PBEsol run on Al3Ga2InAs5P in Cm, #8 finished: calculated band gap = 0.97 eV
optB88-vdW run on Tl2Au (101) surface in I4/mcm, #140, 11.4 Å thick film (remark: doubtful: it includes the strain energy of another functional's geometry) finished: surface energy = 0.53 J/m²
HSE06@PBE run on β-Si3N4 in P63/m, (0001) surface, 5.9 Å film finished: ionization potential = 7.04 eV
LDA run on Ga4Te5S in P1, #1 finished: calculated band gap = 0.41 eV
HSE06 run on HfS2 (hafnium(IV) sulfide), 2D slab finished: ionization potential = 7.59 eV
SevenNet-l3i5 (machine-learned potential) run on LaMg2Te3F in P-6m2, #187, neutral V_La defect, +1.6% biaxial epitaxial strain on (0001) (ordered-phase indexing), 28-atom simulation cell, elemental phases as reference finished: formation energy = 5.77 eV
LDA run on CoPd2Ni5Si8 in Pm (remark: doubtful: it includes the strain energy of another functional's geometry) finished: formation energy = -0.59 eV per atom
PBEsol run on IrRu (110) surface in P4/mmm, #123, 7.6 Å thick film finished: density of states within about 0.2 eV of the Fermi level = 1.222 states/eV per atom
MACE-MPA-0+D3(BJ) (machine-learned potential) run on rock-salt SrO in Fm-3m, neutral Sr vacancy, 32-atom cell, O-rich finished: formation energy = 0.82 eV
WC run on GaAlAg2Te4 in I-4, #82, neutral V_Ag defect (site 2 of 2), 32-atom supercell finished: calculated widest gap near the Fermi level = 0.773 eV, calculated gap between filled and empty levels = 0.000 eV
PBEsol run on 21R-carborundum in R3m, #160, Al_Si defect (site 5 of 7), x_Al = 14.3% finished: lattice constant a = 3.087 Å, lattice constant c = 53.91 Å, mean distance from the doped site to its 4 nearest neighbours = 1.994 Å, change in volume per atom = 2.319 %
PBE run on NaCl-type scandium monosulphide (001) surface, 10.3 Å thick film (remark: doubtful: it includes the strain energy of another functional's geometry) finished: surface energy = 0.45 J/m²
PBE0@PBE run on LaSi2TaO8 (100) surface in I-4m2, #119, 3.4 Å thick film finished: calculated band gap = 4.54 eV
LDA run on AlTlSSe (11-20) surface in R3m, #160, 7.3 Å thick film finished: calculated smallest direct gap = 0.936 eV
PBEsol run on Ba2FeTaO6 in P4/mmm, N substituting for O (next to 1 Ta), 16.7% N (remark: doubtful: the average over energy may be far from the value at the Fermi level itself, and can even change the other way) finished: density of states within about 0.4 eV of the Fermi level = 0.183 states/eV per atom, spin polarisation near the Fermi level = 15.12 %
MS2 run on NbC, (001) film, about 11 Å thick, with Ta for the outermost Nb finished: density of states within about 0.2 eV of the Fermi level = 0.378 states/eV per atom